[DFT-r2SCAN] bixbyite In2O3, v_O–N_O pair, q = +1: Bader charge on a single In atom at 3.1 Å from the defect centre = 1.87 e, Bader charge on a single O atom at 3.2 Å from the defect centre = -1.28 e, Bader charge on a single In atom at 3.3 Å from the defect centre = 1.86 e, Bader charge on a single In atom at 3.4 Å from the defect centre = 1.85 e, Bader charge on a single O atom at 3.9 Å from the defect centre = -1.27 e, Bader charge on a single O atom at 4.2 Å from the defect centre = -1.28 e